First-principles data

formula, space group, case, method, result
tetragonal ordered Ta0.1Nb0.9(101) slab, P4/mmm, t_film = 12.8 Å, rMS-RPBEl, density of states within about 0.2 eV of the Fermi level 1.151 states/eV per atom
monoclinic La2Ru2Al, C2/c, -, DFT-r2SCAN, density of states within about 0.4 eV of the Fermi level 0.539 states/eV per atom; shear modulus (Hill average) 30.16 GPa; Young's modulus (Hill average) 80.84 GPa; Poisson's ratio (Hill average) 0.340; longitudinal speed of sound in a polycrystal 4.056 km/s; transverse speed of sound in a polycrystal 1.997 km/s